| Crystal | Symmetry | System | Method | Remark | Result |
|---|---|---|---|---|---|
| NbZrCN | Pmm2, orthorhombic | - | HSE06 hybrid DFT | - | electronic density of states near the Fermi level (within about 0.2 eV) 0.163 states/eV per atom |
| Ta₂Se₃ | P2₁/m, monoclinic | biaxial ε∥ = -1%, (010) plane | DFT (PBEsol) | - | electronic density of states near the Fermi level (within about 0.2 eV) 0.378 states/eV per atom; strain-induced change in total energy 2.406 meV atom⁻¹; mean in-plane stress (negative in compression) -2.081 GPa |
| Cu3Te2 | P-3m1 | - | PBEsol+D3(BJ) | - | electronic density of states near the Fermi level (within about 0.2 eV) 0.305 states/eV per atom |
| niobium digermanide | I4/mmm, tetragonal | - | HISS+SOC | - | electronic density of states near the Fermi level (within about 0.2 eV) 0.231 states/eV per atom; Fermi-surface average of vF 9.056 10⁵ m/s |
| La₂ZnIn | Pmm2, orthorhombic | - | WC | - | electronic density of states near the Fermi level (within about 0.2 eV) 0.926 states/eV per atom; Fermi-surface average of vF 2.454 10⁵ m/s |
| chromium monophosphide | Cmcm, orthorhombic | - | rev-vdW-DF2 | - | electronic density of states near the Fermi level (within about 0.2 eV) 0.939 states/eV per atom; Fermi-surface average of vF 2.498 10⁵ m/s |
| ZrPt₂S₂Se₄ | P3m1, trigonal | - | DFT-LDA | - | electronic density of states near the Fermi level (within about 0.2 eV) 0.134 states/eV per atom |
| Co2Si | P-62m | - | BEEF-vdW | - | electronic density of states near the Fermi level (within about 0.2 eV) 0.770 states/eV per atom; spin polarisation near the Fermi level -50.75 %; largest local spin magnetic moment μ_spin 1.155 μB |
| LaAuGa6 | P4/mmm | at 10 GPa | DFT (PBEsol) | - | electronic density of states near the Fermi level (within about 0.2 eV) 0.249 states/eV per atom |
| PtNi₂ | Cmcm, orthorhombic | - | HSE06 hybrid DFT | - | electronic density of states near the Fermi level (within about 0.2 eV) 0.312 states/eV per atom; spin polarisation near the Fermi level -16.11 %; largest local spin magnetic moment μ_spin 1.189 μB |
| NiCuIn | Amm2, orthorhombic | - | HSE06 hybrid DFT | - | electronic density of states near the Fermi level (within about 0.2 eV) 0.330 states/eV per atom; Voigt–Reuss–Hill shear modulus 43.52 GPa; VRH-averaged elastic modulus E 114.1 GPa; Poisson's ratio (Voigt–Reuss–Hill average) 0.310; longitudinal sound speed in the polycrystalline material 4.434 km s⁻¹; transverse wave speed cT in a polycrystalline solid 2.325 km s⁻¹ |
| NbTiMo₂Si₄ | Pm, monoclinic | - | TM | - | electronic density of states near the Fermi level (within about 0.2 eV) 0.539 states/eV per atom |
| ScYAuAg | F-43m | - | HSE06 hybrid DFT | - | electronic density of states near the Fermi level (within about 0.2 eV) 0.482 states/eV per atom; Fermi-surface average of vF 6.157 10⁵ m/s |
| Hf₂IrRh | Fm3̄m, cubic | - | r2SCAN+D3(BJ)-ATM | - | electronic density of states near the Fermi level (within about 0.2 eV) 0.780 states/eV per atom; Fermi-surface average of vF 5.236 10⁵ m/s |
| Nb₂TiMo | C2/m, monoclinic | - | DFT (PBEsol) | - | electronic density of states near the Fermi level (within about 0.2 eV) 1.284 states/eV per atom; Fermi-surface average of vF 4.406 10⁵ m/s; Voigt–Reuss–Hill shear modulus 44.59 GPa; VRH-averaged elastic modulus E 123.8 GPa; intraband plasma frequency ωp (isotropic average) 7.237 eV; bulk resistivity × MFP, directional mean 5.043 10⁻¹⁶ Ω m² |
| zirconium dialuminide | P6/mmm, hexagonal | ε_[11̄00] = -4.5%, uniaxial | AM05 | - | electronic density of states near the Fermi level (within about 0.2 eV) 0.374 states/eV per atom; Fermi-surface average of vF 6.398 10⁵ m/s; uniaxial stress (tension positive) -10.11 GPa |
| AuSnBi | P3m1 | - | WC | - | electronic density of states near the Fermi level (within about 0.2 eV) 0.464 states/eV per atom; Fermi-surface average of vF 10.75 10⁵ m/s |
| TiCu₂Al₂ | I4/mmm, tetragonal | - | WC | - | electronic density of states near the Fermi level (within about 0.2 eV) 0.407 states/eV per atom; spin polarisation near the Fermi level 15.57 %; largest local spin magnetic moment μ_spin 0.550 μB |
| Sc₃Bi₂Se | Immm, orthorhombic | - | HSE06 hybrid DFT | - | electronic density of states near the Fermi level (within about 0.2 eV) 0.329 states/eV per atom |
| TiCu3 | Pmmn | -2% uniaxial strain along [010] | DFT (PBEsol) | - | electronic density of states near the Fermi level (within about 0.2 eV) 0.660 states/eV per atom; strain-induced change in total energy 2.304 meV atom⁻¹; uniaxial stress (tension positive) -3.089 GPa |
| Ru₂Cu₂Co | Immm, orthorhombic | cell parameters taken from Ru₂Rh₂Co | DFT-LDA | - | electronic density of states near the Fermi level (within about 0.2 eV) 1.341 states/eV per atom; spin polarisation near the Fermi level -10.71 %; largest local spin magnetic moment μ_spin 0.940 μB |
| Sc₂AsTe | P6₃/mmc, hexagonal | - | optB88-vdW | - | electronic density of states near the Fermi level (within about 0.2 eV) 0.568 states/eV per atom |
| Nb₄Au₃ | P6/mmm, hexagonal | - | r2SCAN meta-GGA | doubtful | electronic density of states near the Fermi level (within about 0.2 eV) 0.906 states/eV per atom |
| CdY2Ag | P4/mmm | - | r2SCAN meta-GGA | - | electronic density of states near the Fermi level (within about 0.2 eV) 0.747 states/eV per atom; Fermi-surface average of vF 3.761 10⁵ m/s |
| TiVW | P4/nmm, tetragonal | - | BLYP | - | electronic density of states near the Fermi level (within about 0.2 eV) 1.491 states/eV per atom |
| NiIn₂ | Fm3̄m, cubic | biaxial ε∥ = +1%, (001) plane | r2SCAN+rVV10 | - | electronic density of states near the Fermi level (within about 0.2 eV) 0.428 states/eV per atom; Fermi-surface average of vF 10.04 10⁵ m/s; strain-induced change in total energy 2.072 meV atom⁻¹; mean in-plane stress (negative in compression) 1.673 GPa |
| CaNiGe | P4/nmm, tetragonal | - | HSE06 hybrid DFT | - | electronic density of states near the Fermi level (within about 0.2 eV) 0.530 states/eV per atom |
| NbSi₄C₂Ge₃ | Imm2, orthorhombic | - | HISS | - | electronic density of states near the Fermi level (within about 0.2 eV) 0.299 states/eV per atom |
| PdNiAgSn | I4̄m2, tetragonal | cell parameters taken from PdNiCuSn | HSEsol | - | electronic density of states near the Fermi level (within about 0.2 eV) 0.322 states/eV per atom; largest local spin magnetic moment μ_spin 0.083 μB |
| BaCuGe₂ | R3̄m, rhombohedral | cell parameters taken from BaPdGe₂ | MGGAC | doubtful: the average over energy may be far from the value at the Fermi level itself, and can even change the other way | electronic density of states near the Fermi level (within about 0.2 eV) 0.448 states/eV per atom |
| Ti₂NbSi₂ | P4/mbm, tetragonal | uniaxially strained by +3% along [110], zero transverse strain | DFT (PBEsol) | - | electronic density of states near the Fermi level (within about 0.2 eV) 0.478 states/eV per atom; strain-induced change in total energy 13.65 meV atom⁻¹; uniaxial stress (tension positive) 9.249 GPa |
| LaPtP | P6₃/mmc, hexagonal | cell parameters taken from LaPtAs | r2SCAN+SOC | - | electronic density of states near the Fermi level (within about 0.2 eV) 0.254 states/eV per atom |